Relaxed structures from a DFT study of these cases:
- N on O's site with added H near the interface of amorphous SiO2 on β-Ga2O3(-201)
- N on O's site near the interface of amorphous SiO2 on β-Ga2O3(-201)

They can include metastable forms and reference structures, such as a clean host or a free molecule. Learned potentials proposed many of the starting structures, and made any amorphous part.

A periodic cell (Ga60NO155Si33, charge +1), relaxed in HSE06:
249
Lattice="10.5862 0 0 0.3246 10.5813 0 0 0 27.0751" pbc="T T T"
Ga 4.115 6.825 0.307
Ga 8.005 0.593 0.363
Ga 10.27 2.901 0.65
Ga 1.769 4.762 0.695
O 9.784 1.122 0.837
O 3.519 5.163 0.855
O 5.828 7.171 0.926
O 8.054 9.398 0.893
O 8.993 6.548 1.048
O 1.43 3.032 1.131
O 2.077 0.325 1.215
Ga 6.388 8.837 1.322
O 10.781 8.889 1.257
O 6.951 1.633 1.413
O 3.049 7.992 1.387
O 4.12 2.378 1.495
O 6.295 4.478 1.484
O 5.142 10.104 1.534
O 9.078 3.866 1.589
O 0.846 5.978 1.693
Ga 4.561 4.085 2.229
Ga 0.164 0.077 2.26
Ga 5.323 1.209 2.334
Ga 7.445 3.231 2.295
Ga 9.05 8.451 2.252
Ga 2.48 2.094 2.413
Ga 6.579 6.106 2.352
Ga 1.501 7.538 2.429
Ga 3.531 9.601 2.416
Ga 9.702 5.468 2.536
O 7.209 8.007 2.977
O 9.537 10.049 3.237
O 0.792 1.518 3.308
O 1.721 9.302 3.33
O 2.984 3.672 3.419
O 5.082 5.673 3.415
O 10.05 7.288 3.413
O 3.479 0.737 3.471
O 5.786 2.866 3.463
O 7.965 5.339 3.459
O 6.36 0.099 3.642
O 8.533 2.278 3.653
O 0.14 4.385 3.741
O 4.535 8.531 3.691
O 2.324 6.53 3.807
Ga 8.042 0.592 4.125
Ga 10.232 2.685 4.172
Ga 6.195 9.04 4.25
Ga 1.851 4.813 4.251
Ga 4.046 6.868 4.284
Ga 1.57 9.397 5.219
Ga 3.426 0.92 5.31
Ga 5.603 3.069 5.265
Ga 7.786 5.222 5.294
Ga 9.952 7.306 5.274
O 5.103 1.399 5.887
O 7.295 3.546 5.856
O 9.473 5.643 5.896
O 1.033 7.763 5.871
O 3.232 9.827 5.867
O 0.095 0.016 6.019
O 7.919 0.676 6.002
O 8.744 8.487 6.001
O 10.125 2.799 6.052
O 4.464 4.225 6.135
O 1.698 4.9 6.121
O 6.592 6.394 6.05
O 3.854 7.005 6.133
O 6.021 9.139 6.081
O 2.314 2.126 6.154
Ga 8.348 2.437 6.992
Ga 9.413 10.026 6.994
Ga 6.116 0.314 7.069
Ga 0.717 1.549 7.077
Ga 10.528 4.542 7.096
Ga 5.072 5.769 7.126
Ga 2.089 6.655 7.097
Ga 7.211 7.904 7.098
Ga 4.232 8.782 7.141
Ga 2.929 3.66 7.169
O 9.51 1.205 8.037
O 6.861 1.795 8.104
O 0.537 6.08 8.14
O 5.428 7.519 8.121
O 2.664 8.205 8.121
O 7.601 9.645 8.065
O 4.869 10.347 8.132
O 1.109 3.312 8.175
O 8.975 3.935 8.155
O 3.272 5.394 8.157
O 6.14 4.693 8.341
O 8.256 6.821 8.302
O 10.383 8.983 8.286
O 1.705 0.509 8.351
O 4.007 2.631 8.506
Ga 9.943 7.289 8.818
Ga 1.499 9.413 8.845
Ga 5.758 2.99 8.94
Ga 7.817 5.147 8.911
Ga 3.392 0.95 8.971
Ga 9.153 1.445 9.83
Ga 7.31 9.805 9.898
Ga 0.848 3.426 10.028
Ga 3.105 5.462 10.005
Ga 5.221 7.583 9.983
O 6.92 8.095 10.418
O 4.822 5.849 10.497
O 8.956 10.407 10.457
O 0.169 1.836 10.612
O 2.54 3.829 10.641
O 9.809 7.375 10.682
O 4.094 8.807 10.714
O 1.224 9.479 10.684
O 3.016 1.11 10.789
O 7.943 2.792 10.796
N 6.43 3.025 10.8
O 7.695 5.352 10.784
O 1.999 6.731 10.776
O 5.818 0.234 10.87
O 10.315 4.604 10.987
Ga 10.101 9.235 11.521
Ga 7.941 7.075 11.607
Ga 0.449 6.21 11.708
Ga 1.344 0.633 11.838
Ga 5.858 4.858 11.813
Ga 2.593 8.3 11.783
Ga 4.511 10.342 11.936
Ga 8.716 4.196 12.018
Ga 6.238 1.623 12.082
Ga 3.33 2.719 12.053
O 8.589 8.676 12.451
O 10.281 0.133 12.662
O 4.223 4.292 12.717
O 6.335 6.474 12.652
O 2.816 9.953 12.681
O 4.576 1.53 12.789
O 0.686 7.872 12.826
O 1.766 2.24 12.947
O 1.415 5.134 13.006
O 8.966 5.989 12.987
O 3.609 7.21 13.027
O 7.022 3.81 13.238
O 5.585 9.36 13.222
O 7.424 0.746 13.313
O 9.602 3.01 13.284
Ga 9.177 1.247 13.507
Ga 3.129 5.561 13.51
Ga 7.364 9.48 13.498
Ga 0.741 3.554 13.702
Ga 5.319 7.6 13.742
Si 8.4 6.642 14.441
Si 0.543 7.939 14.456
O 7.337 7.884 14.528
Si 6.996 3.982 14.872
O 0.852 9.451 14.93
O 9.736 7.354 15.041
O 1.605 6.914 15.089
O 7.822 5.338 15.244
O 0.663 4.221 15.399
O 4.82 7.231 15.447
O 9.313 0.621 15.47
O 7.631 2.613 15.522
O 5.493 4.066 15.498
O 3.097 5.153 15.541
Si 1.459 5.515 15.896
Si 0.533 10.528 16.068
O 1.189 1.211 16.276
Si 8.097 1.357 16.406
O 3.246 2.854 16.419
Si 4.158 4.177 16.385
Si 4.864 8.075 16.775
O 3.926 9.424 16.807
O 6.925 0.354 16.862
O 6.398 8.522 17.126
Si 2.15 2.067 17.304
O 0.948 5.885 17.354
O 0.414 9.687 17.413
O 8.946 1.758 17.692
O 4.426 4.684 17.894
O 4.268 7.245 18.048
Si 6.769 9.818 17.998
O 3.066 1.111 18.192
O 8.071 4.138 18.178
O 1.311 2.987 18.334
Si 3.819 10.157 18.259
Si 10.758 6.283 18.719
O 9.137 6.415 18.674
Si 4.859 5.97 18.825
O 6.465 6.133 18.799
O 5.375 10.175 18.794
Si 8.465 2.743 18.878
Si 0.962 9.267 18.893
O 7.997 9.554 19.021
Si 7.89 5.469 19.091
O 2.549 9.514 19.063
O 0.733 7.706 19.173
O 7.109 2.163 19.545
Si 0.639 3.495 19.735
O 0.554 5.106 19.741
O 9.736 2.867 19.848
O 10.54 10.12 19.834
O 4.299 5.918 20.336
Si 9.001 9.803 20.283
O 7.897 4.978 20.627
O 8.099 0.445 21.137
Si 6.946 1.554 21.054
O 1.418 3.096 21.06
O 5.489 0.896 21.262
O 9.118 8.551 21.298
O 3.325 10.285 21.708
Si 4.399 5.603 21.944
Si 7.303 4.363 22.012
O 7.328 2.746 22.062
O 5.742 4.735 22.148
Si 4.141 0.82 22.156
O 3.543 2.299 22.169
Si 2.351 3.349 22.351
O 3.047 4.804 22.352
O 0.9 8.796 22.521
Si 9.844 8.651 22.757
Si 2.178 9.784 22.807
O 4.533 6.884 22.924
O 8.272 4.927 23.158
O 1.21 0.594 23.281
O 9.296 9.993 23.493
O 9.343 7.337 23.556
O 4.57 0.507 23.678
O 1.479 3.099 23.716
O 3.076 9.197 24.008
Si 8.286 6.225 24.122
O 6.754 6.658 24.245
Si 0.934 1.72 24.382
Si 5.239 7.183 24.386
Si 4.412 9.896 24.638
O 9.942 1.594 24.72
O 5.531 8.764 24.662
Si 9.014 0.239 24.879
O 7.697 0.722 25.645
O 8.737 5.802 25.596
O 4.311 6.663 25.584
O 1.674 1.42 25.805
O 9.943 9.702 25.907
O 4.087 10.48 26.113
O 0.25 7.227 26.301
O 1.819 9.369 26.323
Si 2.266 0.166 26.659
O 10.718 4.631 26.717
Si 0.387 8.777 26.684
Si 9.804 6.042 26.761

A periodic cell (Ga60NO155Si33, net moment 1 μB), relaxed in HSE06:
249
Lattice="10.5862 0 0 0.3246 10.5813 0 0 0 27.0751" pbc="T T T"
Ga 4.099 6.845 0.317
Ga 7.99 0.604 0.377
Ga 10.258 2.904 0.673
Ga 1.752 4.774 0.702
O 9.774 1.123 0.841
O 3.504 5.176 0.838
O 5.818 7.188 0.919
O 8.041 9.41 0.903
O 1.426 3.035 1.115
O 8.967 6.547 1.054
O 2.067 0.332 1.215
Ga 6.373 8.851 1.342
O 10.759 8.898 1.269
O 6.934 1.652 1.408
O 3.031 8.01 1.388
O 4.111 2.389 1.491
O 6.286 4.485 1.475
O 5.13 10.121 1.535
O 9.06 3.876 1.587
O 0.824 5.994 1.688
Ga 4.551 4.098 2.224
Ga 0.144 0.088 2.285
Ga 5.313 1.224 2.344
Ga 7.432 3.242 2.309
Ga 6.573 6.113 2.342
Ga 9.028 8.475 2.282
Ga 2.47 2.106 2.413
Ga 1.478 7.555 2.436
Ga 3.518 9.62 2.426
Ga 9.682 5.478 2.548
O 7.195 8.016 2.981
O 0.776 1.541 3.303
O 1.7 9.321 3.333
O 9.517 10.068 3.261
O 2.966 3.695 3.394
O 5.063 5.691 3.385
O 10.031 7.298 3.419
O 3.47 0.753 3.467
O 5.777 2.88 3.464
O 7.946 5.336 3.459
O 6.364 0.107 3.637
O 8.529 2.281 3.654
O 10.715 4.385 3.73
O 4.535 8.544 3.677
O 2.315 6.538 3.789
Ga 8.028 0.613 4.179
Ga 10.22 2.692 4.208
Ga 1.835 4.826 4.243
Ga 4.036 6.882 4.269
Ga 6.186 9.058 4.265
Ga 1.538 9.421 5.234
Ga 3.403 0.936 5.314
Ga 5.593 3.077 5.275
Ga 7.77 5.225 5.303
Ga 9.93 7.324 5.291
O 1.026 7.767 5.849
O 3.214 9.835 5.844
O 5.088 1.402 5.869
O 7.282 3.55 5.863
O 9.462 5.651 5.885
O 0.051 0.036 6.014
O 6.578 6.415 6.026
O 8.724 8.514 5.995
O 7.888 0.716 6.051
O 2.248 2.138 6.089
O 10.089 2.811 6.076
O 4.435 4.251 6.086
O 1.675 4.912 6.103
O 3.844 7.027 6.108
O 6.013 9.163 6.083
Ga 9.387 10.045 7.04
Ga 6.089 0.362 7.126
Ga 0.685 1.559 7.094
Ga 8.296 2.458 7.086
Ga 2.884 3.669 7.116
Ga 10.499 4.545 7.112
Ga 5.045 5.793 7.097
Ga 2.075 6.668 7.088
Ga 7.196 7.926 7.097
Ga 4.226 8.801 7.124
O 9.493 1.216 8.092
O 3.266 5.414 8.119
O 0.529 6.084 8.121
O 5.439 7.552 8.092
O 2.671 8.204 8.105
O 7.609 9.679 8.075
O 4.845 10.359 8.106
O 6.753 1.887 8.153
O 1.087 3.314 8.165
O 8.936 3.965 8.153
O 10.409 8.947 8.242
O 1.698 0.484 8.322
O 6.09 4.73 8.316
O 8.245 6.822 8.285
O 3.906 2.615 8.37
Ga 9.934 7.28 8.825
Ga 7.766 5.159 8.905
Ga 1.502 9.393 8.861
Ga 3.371 0.946 8.962
Ga 5.58 3.077 8.952
Ga 7.445 9.789 9.943
Ga 9.326 1.34 9.952
Ga 0.948 3.401 10.045
Ga 3.121 5.516 9.972
Ga 5.268 7.66 9.955
O 6.991 8.07 10.402
O 9.166 10.218 10.392
O 4.808 5.967 10.479
O 0.421 1.74 10.577
O 2.623 3.874 10.614
O 9.821 7.289 10.679
O 4.178 8.9 10.683
O 1.308 9.411 10.697
O 5.979 0.301 10.825
O 3.165 1.139 10.778
O 5.568 3.241 10.808
O 7.649 5.221 10.774
O 2.027 6.756 10.777
O 10.37 4.548 10.972
N 8.181 2.394 11.098
Ga 7.976 7.01 11.6
Ga 10.21 9.173 11.604
Ga 0.484 6.174 11.682
Ga 2.689 8.367 11.736
Ga 5.746 4.915 11.799
Ga 1.482 0.704 11.891
Ga 6.472 1.794 11.923
Ga 4.665 10.441 11.937
Ga 3.587 2.778 11.977
Ga 8.752 4.068 11.966
O 8.642 8.621 12.458
O 6.356 6.473 12.635
O 10.39 0.144 12.669
O 2.935 10.007 12.671
O 4.814 1.572 12.755
O 4.203 4.401 12.83
O 0.684 7.86 12.834
O 1.955 2.302 12.913
O 1.404 5.165 13.025
O 8.96 5.923 12.954
O 3.626 7.28 13.022
O 6.968 3.74 13.192
O 5.666 9.357 13.186
O 7.512 0.694 13.389
O 9.692 2.987 13.355
Ga 9.236 1.223 13.504
Ga 3.094 5.657 13.547
Ga 7.441 9.473 13.503
Ga 0.845 3.526 13.691
Ga 5.36 7.621 13.717
Si 8.398 6.578 14.406
O 7.366 7.845 14.524
Si 0.537 7.883 14.458
Si 6.969 3.917 14.823
O 9.75 7.249 15.037
O 0.839 9.389 14.96
O 1.631 6.875 15.081
O 7.798 5.275 15.194
O 0.743 4.167 15.414
O 4.828 7.243 15.418
O 9.337 0.577 15.514
O 7.632 2.579 15.514
O 5.495 4.013 15.518
O 3.125 5.166 15.63
Si 1.483 5.484 15.919
Si 0.536 10.48 16.088
O 1.21 1.154 16.293
Si 8.097 1.324 16.388
O 3.254 2.821 16.442
Si 4.172 4.141 16.406
Si 4.865 8.051 16.763
O 3.927 9.402 16.825
O 6.923 0.326 16.866
O 6.395 8.491 17.142
Si 2.153 2.032 17.311
O 0.918 5.889 17.353
O 0.431 9.645 17.441
O 8.915 1.743 17.697
O 4.463 4.627 17.928
O 4.261 7.195 18.02
Si 6.771 9.795 17.997
O 3.059 1.084 18.223
O 8.065 4.139 18.191
O 1.301 2.952 18.338
Si 3.825 10.133 18.276
Si 10.752 6.269 18.729
O 9.132 6.415 18.702
Si 4.861 5.941 18.823
O 6.464 6.136 18.832
O 5.382 10.153 18.807
Si 8.443 2.732 18.872
Si 0.976 9.235 18.918
O 8.002 9.537 19.025
Si 7.887 5.464 19.108
O 2.565 9.477 19.091
O 0.742 7.677 19.215
O 7.085 2.168 19.557
Si 0.622 3.467 19.728
O 0.544 5.078 19.736
O 9.716 2.847 19.847
O 10.551 10.095 19.855
O 4.29 5.912 20.335
Si 9.003 9.793 20.283
O 7.898 4.968 20.645
O 8.104 0.445 21.128
Si 6.941 1.546 21.059
O 1.393 3.077 21.064
O 5.492 0.874 21.285
O 9.101 8.548 21.31
O 3.318 10.272 21.715
Si 4.388 5.593 21.939
Si 7.294 4.352 22.021
O 3.535 2.293 22.143
O 7.318 2.735 22.076
Si 4.131 0.813 22.159
O 5.732 4.724 22.151
Si 2.339 3.337 22.341
O 3.035 4.792 22.345
O 0.884 8.789 22.533
Si 9.825 8.649 22.767
Si 2.163 9.777 22.81
O 4.517 6.872 22.922
O 8.256 4.917 23.175
O 1.196 0.591 23.271
O 9.279 9.992 23.502
O 9.323 7.333 23.563
O 4.532 0.523 23.694
O 1.48 3.089 23.715
O 3.057 9.192 24.014
Si 8.269 6.22 24.134
O 6.736 6.652 24.248
Si 0.93 1.711 24.381
Si 5.224 7.186 24.382
O 5.525 8.772 24.623
Si 4.395 9.893 24.639
O 9.938 1.59 24.722
Si 9.002 0.242 24.889
O 8.718 5.803 25.607
O 4.295 6.693 25.586
O 7.689 0.734 25.652
O 1.681 1.407 25.794
O 9.924 9.703 25.912
O 4.077 10.453 26.122
O 0.223 7.233 26.308
O 1.796 9.367 26.327
Si 2.256 0.156 26.666
O 10.702 4.638 26.721
Si 0.364 8.78 26.699
Si 9.784 6.042 26.776

A periodic cell (Ga60NO155Si33, charge -1), relaxed in HSE06:
249
Lattice="10.5862 0 0 0.3246 10.5813 0 0 0 27.0751" pbc="T T T"
Ga 4.098 6.852 0.32
Ga 7.989 0.606 0.382
Ga 10.257 2.905 0.677
Ga 1.752 4.776 0.703
O 9.775 1.123 0.839
O 3.505 5.177 0.828
O 5.818 7.191 0.918
O 8.038 9.41 0.902
O 1.427 3.035 1.105
O 8.966 6.551 1.054
O 2.066 0.334 1.214
O 10.756 8.903 1.266
O 6.929 1.655 1.405
O 3.026 8.015 1.385
Ga 6.371 8.853 1.354
O 4.112 2.388 1.487
O 6.286 4.484 1.47
O 5.127 10.123 1.533
O 9.055 3.881 1.579
O 0.82 6.002 1.677
Ga 4.552 4.097 2.223
Ga 0.145 0.086 2.289
Ga 7.431 3.243 2.314
Ga 6.574 6.111 2.34
Ga 9.028 8.474 2.283
Ga 5.311 1.224 2.35
Ga 2.47 2.106 2.412
Ga 1.476 7.556 2.441
Ga 3.519 9.62 2.434
Ga 9.68 5.479 2.551
O 7.198 8.012 2.98
O 0.776 1.544 3.294
O 1.7 9.322 3.332
O 9.516 10.068 3.256
O 2.965 3.698 3.382
O 5.062 5.69 3.376
O 10.033 7.297 3.416
O 3.472 0.753 3.465
O 5.776 2.878 3.463
O 7.944 5.33 3.455
O 6.371 0.096 3.625
O 8.535 2.273 3.64
O 0.136 4.378 3.712
O 4.545 8.535 3.665
O 2.324 6.53 3.774
Ga 8.03 0.61 4.185
Ga 10.221 2.691 4.212
Ga 1.837 4.823 4.246
Ga 4.04 6.878 4.274
Ga 6.191 9.053 4.273
Ga 1.532 9.422 5.243
Ga 3.4 0.932 5.32
Ga 5.591 3.073 5.281
Ga 7.768 5.225 5.308
Ga 9.927 7.327 5.296
O 7.286 3.544 5.847
O 1.032 7.758 5.828
O 3.218 9.824 5.827
O 5.092 1.392 5.855
O 9.467 5.644 5.864
O 0.042 0.041 6.003
O 7.883 0.716 6.047
O 6.572 6.416 6.015
O 8.714 8.518 5.979
O 2.242 2.139 6.074
O 10.088 2.813 6.069
O 4.431 4.25 6.078
O 1.677 4.911 6.096
O 3.843 7.021 6.105
O 6.008 9.158 6.083
Ga 6.082 0.362 7.137
Ga 0.678 1.561 7.1
Ga 8.29 2.459 7.092
Ga 2.88 3.665 7.12
Ga 10.495 4.545 7.114
Ga 5.043 5.789 7.105
Ga 2.074 6.664 7.092
Ga 7.193 7.923 7.104
Ga 4.223 8.796 7.13
Ga 9.378 10.049 7.05
O 9.484 1.22 8.087
O 6.74 1.893 8.139
O 8.931 3.97 8.137
O 3.267 5.41 8.12
O 0.524 6.086 8.104
O 5.436 7.543 8.091
O 2.666 8.203 8.091
O 7.605 9.674 8.068
O 4.833 10.359 8.092
O 1.091 3.312 8.15
O 10.419 8.928 8.204
O 1.704 0.47 8.294
O 6.098 4.721 8.303
O 8.255 6.808 8.262
O 3.909 2.602 8.353
Ga 9.934 7.277 8.834
Ga 7.766 5.156 8.919
Ga 1.496 9.391 8.859
Ga 3.366 0.941 8.969
Ga 5.574 3.079 8.965
Ga 9.294 1.356 9.966
Ga 0.953 3.39 10.043
Ga 3.132 5.503 9.986
Ga 5.276 7.639 9.969
Ga 7.46 9.771 9.956
O 9.196 10.181 10.332
O 7.007 8.044 10.371
O 0.441 1.719 10.533
O 4.823 5.943 10.478
O 2.631 3.857 10.599
O 9.827 7.284 10.676
O 4.187 8.886 10.677
O 1.319 9.377 10.682
O 5.967 0.294 10.783
O 3.161 1.127 10.774
O 5.529 3.245 10.808
O 7.655 5.211 10.778
O 2.032 6.738 10.781
O 10.371 4.558 10.915
N 8.267 2.267 11.272
Ga 7.975 7.014 11.618
Ga 10.219 9.174 11.609
Ga 0.477 6.162 11.689
Ga 2.692 8.36 11.73
Ga 5.753 4.896 11.845
Ga 1.481 0.705 11.907
Ga 6.467 1.801 11.87
Ga 8.767 4.04 11.922
Ga 4.679 10.432 11.944
Ga 3.585 2.778 11.981
O 8.627 8.642 12.43
O 10.38 0.159 12.634
O 6.35 6.487 12.621
O 4.817 1.568 12.734
O 2.942 10 12.664
O 4.182 4.406 12.843
O 0.688 7.853 12.833
Ga 9.083 1.41 12.854
O 1.954 2.306 12.911
O 8.964 5.946 12.946
O 1.397 5.149 13.025
O 3.634 7.284 13.017
O 6.928 3.765 13.201
O 5.7 9.357 13.176
O 9.696 3.089 13.386
O 7.501 0.693 13.454
Ga 3.075 5.673 13.549
Ga 7.483 9.496 13.552
Ga 0.839 3.514 13.733
Ga 5.373 7.635 13.713
Si 8.417 6.569 14.412
O 7.39 7.84 14.529
Si 0.554 7.879 14.46
Si 6.983 3.897 14.834
O 9.776 7.228 15.046
O 0.868 9.374 14.959
O 1.657 6.855 15.062
O 7.806 5.269 15.196
O 4.832 7.272 15.413
O 7.647 2.577 15.533
O 5.506 3.998 15.546
O 0.787 4.165 15.459
O 9.265 0.391 15.671
O 3.153 5.172 15.683
Si 1.514 5.491 15.946
Si 0.493 10.443 16.1
O 1.161 1.142 16.302
Si 8.095 1.286 16.376
Si 4.183 4.115 16.43
O 3.25 2.802 16.467
Si 4.86 8.057 16.769
O 6.848 0.38 16.902
O 3.911 9.396 16.856
O 6.381 8.507 17.165
Si 2.116 2.013 17.303
O 0.935 5.936 17.367
O 0.54 9.562 17.446
O 8.872 1.749 17.714
O 4.487 4.596 17.959
O 4.258 7.17 18.008
Si 6.748 9.826 18.005
O 3.001 1.062 18.241
O 8.06 4.168 18.202
O 1.281 2.948 18.339
Si 3.81 10.126 18.306
Si 10.761 6.278 18.747
O 9.14 6.437 18.719
Si 4.868 5.932 18.822
O 5.363 10.161 18.84
Si 8.418 2.748 18.866
O 6.468 6.159 18.851
Si 1.009 9.208 18.942
O 7.989 9.56 19.026
Si 7.892 5.488 19.118
O 2.596 9.442 19.164
O 0.758 7.661 19.294
O 7.057 2.218 19.582
Si 0.601 3.458 19.723
O 0.537 5.069 19.739
O 10.56 10.094 19.84
O 9.69 2.857 19.854
O 4.295 5.913 20.338
Si 9.009 9.816 20.263
O 7.899 4.995 20.66
O 8.127 0.477 21.112
Si 6.953 1.567 21.068
O 1.375 3.074 21.066
O 5.513 0.877 21.321
O 9.093 8.577 21.307
O 3.329 10.281 21.728
Si 4.389 5.595 21.936
Si 7.298 4.364 22.027
O 3.536 2.303 22.128
O 7.329 2.747 22.099
Si 4.137 0.826 22.167
O 5.732 4.728 22.164
Si 2.333 3.341 22.328
O 3.032 4.796 22.34
O 0.881 8.803 22.533
Si 9.82 8.671 22.758
Si 2.163 9.788 22.809
O 4.513 6.874 22.924
O 8.258 4.932 23.184
O 1.192 0.601 23.268
O 9.28 10.014 23.5
O 9.317 7.356 23.56
O 4.511 0.552 23.713
O 1.488 3.095 23.715
O 3.049 9.201 24.018
Si 8.27 6.238 24.135
O 6.736 6.666 24.253
Si 0.938 1.719 24.382
Si 5.222 7.198 24.377
O 5.524 8.787 24.599
Si 4.388 9.902 24.64
O 9.948 1.599 24.735
Si 9.005 0.253 24.892
O 8.722 5.821 25.607
O 4.296 6.715 25.587
O 7.692 0.746 25.656
O 1.697 1.409 25.789
O 9.919 9.703 25.909
O 4.08 10.442 26.131
O 0.226 7.238 26.306
O 1.79 9.376 26.324
Si 2.258 0.158 26.669
O 10.702 4.642 26.717
Si 0.362 8.785 26.699
Si 9.789 6.048 26.779
